DFT results

optB88-vdW//rev-vdW-DF2 gives the reaction Ru(cymene)(tmm)* → Ru(cyclo[C(C(CH3)2)CHCHC(CH3)CHCH])(tmm)* + H* on Ru(0001) precovered with 7.5 NH per nm² (1.59 nm² cell, cymene: p-cymene, tmm: trimethylenemethane) (remark: the same calculation in rev-vdW-DF2 missed its lab check on clean surfaces' barriers; the layer has a lower arrangement that the search missed; it binds differently on the clean surface) a transition-state energy relative to that on the clean surface, both referenced to the gas phase of 1.47 eV.
HISS gives V_Si near the Al2O3/4H-SiC(0001) interface (in 4H-SiC at 0.8 Å from interface 1, the Si-face (0001) side contacting Al2O3, (3C, 1O)-coordinated site) (remark: one site in one model; a metastable level in HSE06; the defect moves or rebonds away from this site; a broken-symmetry spin state; the same calculation in HSE06 missed its lab check) a Fermi level above the 4H-SiC VBM at which charge states +1 and 0 have equal formation energy of 2.61 eV.